Within HSE06, a complex of substitutional N on the O site and substitutional Al on the Ga site in indium gallium zinc oxide in P2/m, no. 10 (cation-ordered supercell, global-minimum configuration found per charge state) (remark: the pair may not be bound; the supercell may bias an open shell's anisotropy; not checked against measurements) is found to have a change in defect formation energy at -1.5% volumetric strain under hydrostatic deformation, charge state 0 of -20 meV, a change in defect formation energy at +1.5% volumetric strain under hydrostatic deformation, charge state 0 of 17 meV, a strain-induced shift in formation energy under -2% in-plane biaxial strain on (001), charge state q = 0 of -15 meV, a strain-induced shift in formation energy under +2% in-plane biaxial strain on (001), charge state q = 0 of 36 meV, a ΔEf (q = 0) at -1% strain under uniaxial stress along [100] of -7 meV and a ΔEf (q = 0) at +1% strain under uniaxial stress along [100] of 9 meV.
A complex of H at an interstitial site and substitutional Ti on the Hf site in ordered Hf0.5Zr0.5O2 in Pc, no. 7 (chemically ordered alloy, most stable configuration at every charge state) was studied in HSE06 (remark: not checked against measurements), where its formation energy change ΔE_form at the VBM for defect charge +1 and a -1.5% hydrostatic change in cell volume equals -76 meV, its formation energy change ΔE_form at the VBM for defect charge +1 and a +1.5% hydrostatic change in cell volume equals 50 meV, its ΔE_form (-2% biaxial strain, (001) plane, q = +1, EF at VBM) equals -173 meV, its ΔE_form (+2% biaxial strain, (001) plane, q = +1, EF at VBM) equals 15 meV, its change in defect formation energy at -1% strain under uniaxial stress along [100], charge state +1, Fermi level at the VBM equals 3 meV and its change in defect formation energy at +1% strain under uniaxial stress along [100], charge state +1, Fermi level at the VBM equals -15 meV.
Within HSE06, a complex of substitutional N and substitutional C in elemental silicon-I (most stable configuration of each charge state) is found to have a change in defect formation energy at -1.5% volumetric strain under hydrostatic deformation, charge state 0 of -334 meV, a change in defect formation energy at +1.5% volumetric strain under hydrostatic deformation, charge state 0 of 318 meV, an E_f(ε) − E_f(0) for charge state q = 0, biaxial strain ε = -2% in the (001) plane, most favorable orientation of -590 meV, an E_f(ε) − E_f(0) for charge state q = 0, biaxial strain ε = +2% in the (001) plane, most favorable orientation of 508 meV, a ΔE_form (-1% strain, uniaxial stress ∥ [110], q = 0, most stable orientation) of -228 meV and a ΔE_form (+1% strain, uniaxial stress ∥ [110], q = 0, most stable orientation) of 24 meV.
Within HSE06, substitutional Fe on the Si site in 4H-carborundum in P6_3mc, no. 186 (most stable configuration of each charge state) (remark: the spin is unsure; not checked against measurements) is found to have a formation energy change ΔE_form at the VBM for defect charge +1 and a -1.5% hydrostatic change in cell volume of 46 meV, a formation energy change ΔE_form at the VBM for defect charge +1 and a +1.5% hydrostatic change in cell volume of -48 meV, a ΔE_form (-2% biaxial strain, (001) plane, q = +1, EF at VBM) of 20 meV, a ΔE_form (+2% biaxial strain, (001) plane, q = +1, EF at VBM) of 76 meV, a ΔE_form (-1% strain, uniaxial stress ∥ [100], q = +1, EF at VBM, most stable orientation) of 57 meV and a ΔE_form (+1% strain, uniaxial stress ∥ [100], q = +1, EF at VBM, most stable orientation) of 34 meV.
Within HSE06, Mn on B's site in BN in F-43m (in its lowest form at each charge) (remark: the spin is unsure; not checked against measurements) is found to have a change in defect formation energy at -1.5% volumetric strain under hydrostatic deformation, charge state 0 of 393 meV, a change in defect formation energy at +1.5% volumetric strain under hydrostatic deformation, charge state 0 of -383 meV, an E_f(ε) − E_f(0) for charge state q = 0, biaxial strain ε = -2% in the (001) plane, most favorable orientation of 710 meV, an E_f(ε) − E_f(0) for charge state q = 0, biaxial strain ε = +2% in the (001) plane, most favorable orientation of -986 meV, a ΔE_form (-1% strain, uniaxial stress ∥ [110], q = 0, most stable orientation) of 162 meV and a ΔE_form (+1% strain, uniaxial stress ∥ [110], q = 0, most stable orientation) of -259 meV.
Within HSE06, substitutional Co on the Ga site in CuAu-I ordered In0.5Ga0.5As (chemically ordered alloy, most stable configuration at every charge state) (remark: not checked against measurements) is found to have a formation energy change ΔE_form at the VBM for defect charge -1 and a -1.5% hydrostatic change in cell volume of -16 meV, a formation energy change ΔE_form at the VBM for defect charge -1 and a +1.5% hydrostatic change in cell volume of 15 meV, a ΔE_form (-2% biaxial strain, (001) plane, q = -1, EF at VBM) of -81 meV, a ΔE_form (+2% biaxial strain, (001) plane, q = -1, EF at VBM) of 23 meV, a change in defect formation energy at -1% strain under uniaxial stress along [100] of the tetragonal cell for charge state -1, Fermi level at the VBM of -56 meV and a change in defect formation energy at +1% strain under uniaxial stress along [100] of the tetragonal cell for charge state -1, Fermi level at the VBM of -20 meV.
Substitutional Se on the O site in monoclinic hafnium(IV) oxide (most stable configuration of each charge state) was studied in HSE06 (remark: not checked against measurements), where its formation energy change ΔE_form at the VBM for defect charge +2 and a -1.5% hydrostatic change in cell volume equals 175 meV, its formation energy change ΔE_form at the VBM for defect charge +2 and a +1.5% hydrostatic change in cell volume equals -208 meV, its ΔE_form (-2% biaxial strain, (001) plane, q = +2, EF at VBM) equals 433 meV, its ΔE_form (+2% biaxial strain, (001) plane, q = +2, EF at VBM) equals -530 meV, its change in defect formation energy at -1% strain under uniaxial stress along [100], charge state +2, Fermi level at the VBM equals 32 meV and its change in defect formation energy at +1% strain under uniaxial stress along [100], charge state +2, Fermi level at the VBM equals -42 meV.
A N monovacancy in w-aluminium nitride (most stable configuration of each charge state) was studied in HSE06 (remark: not checked against measurements), where its change in defect formation energy at -1.5% volumetric strain under hydrostatic deformation, charge state 0 equals -10 meV, its change in defect formation energy at +1.5% volumetric strain under hydrostatic deformation, charge state 0 equals 0 meV, its strain-induced shift in formation energy under -2% in-plane biaxial strain on (001), charge state q = 0 equals -146 meV, its strain-induced shift in formation energy under +2% in-plane biaxial strain on (001), charge state q = 0 equals -30 meV, its ΔE_form (-1% strain, uniaxial stress ∥ [100], q = 0, most stable orientation) equals -49 meV and its ΔE_form (+1% strain, uniaxial stress ∥ [100], q = 0, most stable orientation) equals -20 meV.